Formula	Symmetry	System	lab value	Theory	Formation energy [eV per atom]
Sb2TeSe2	Pm	-	-	r2SCAN+rVV10	-0.22
ScV2GeB4	P3m1	-	-	r2SCAN meta-GGA	-0.74
Tl2TiO2F2	I4/mmm	-	-	HSE06 hybrid DFT	-2.32
V2MoO8	Cmm2	-	-	r2SCAN+rVV10	-2.31
Cs2Tl2Al3F13	P4/mmm	-	-	r2SCAN meta-GGA	-3.33
K3Mn2OsH9	R-3m	-	-	r2SCAN+rVV10	-0.26
LiCo3S4	I-42m	-	-	r2SCAN meta-GGA	-0.63
Li7N2Cl	Cmcm	-	-	r2SCAN meta-GGA	-0.76
Na3Zn2Bi3	Cmcm	-	-	DFT-LDA	-0.21
BaVS3	P6_3/mmc	-	-	r2SCAN meta-GGA	-1.59
6H-Ba3NiRu2O9	-	-	-	r2SCAN meta-GGA	-2.08
YNiGa4	Cmcm	-	-	r2SCAN meta-GGA	-0.56
Li2ScPd	F-43m	-	-	DFT (PBE)	-0.34
alpha-PbF2	Pnma	-	formation enthalpy = -664 kJ/mol (orthorhombic)	r2SCAN meta-GGA	-2.56
SbICl8	Cm	-	-	optB86b-vdW	-0.64
Ru2HfSi	I4/mmm	non-spin-polarized	-	DFT (PBE)	-0.73
K2Y2GeTe5	R3m	-	-	r2SCAN+rVV10	-1.31
RbYMg2Se4	R-3m	-	-	r2SCAN+rVV10	-1.71
NbI2Br2	Immm	-	-	r2SCAN+rVV10	-0.83
YCuAl2	Cm	-	-	r2SCAN meta-GGA	-0.50
CeCoAl	C2/m	-	-	r2SCAN meta-GGA	-0.47
Sr2PdSb	Fm-3m	-	-	r2SCAN meta-GGA	-0.82
ScBeGe	I4_1md	-	-	r2SCAN meta-GGA	-0.63
NdMnNiGe2	I-4m2	-	-	r2SCAN meta-GGA	-0.66